DFT results

orthorhombic ordered Cd<sub>0.5</sub>Zn<sub>0.5</sub>S<sub>0.75</sub>Se<sub>0.25</sub> in Cmm2, orthorhombic by WC => formation enthalpy -0.68 eV/atom
wurtzite CdO by SevenNet-0 (machine-learned potential) => frequency of the lowest Γ-point optical mode (negative values denote imaginary frequencies) 52.42 cm⁻¹
monoclinic TiSe<sub>3</sub> in P2<sub>1</sub>/m, monoclinic by HSE06+D3(BJ) => mean atomic volume 20.1 Å^3/atom
tetragonal Al<sub>2</sub>Rh<sub>3</sub>Mo in P4/mmm, tetragonal by r²SCAN => mean atomic volume 13.6 Å^3/atom
tetragonal ZnRhHf<sub>4</sub> in P4/mmm, tetragonal by GGA-PBEsol => formation enthalpy -0.40 eV/atom
monoclinic NiPd<sub>2</sub>Ag<sub>2</sub> in P2/m, monoclinic by r²SCAN => N(E) within ~0.4 eV of E<sub>F</sub> 0.535 states/eV per atom, spin polarization near the Fermi level -34.85 %, maximum local spin moment 1.024 Bohr magnetons
trigonal TiNbHfN<sub>3</sub> in P312, trigonal by optB86b-vdW => formation enthalpy -1.45 eV/atom
ScZr4Ga in Cmmm by HSE12s => N(E) within ~0.2 eV of E<sub>F</sub> 0.683 states/eV per atom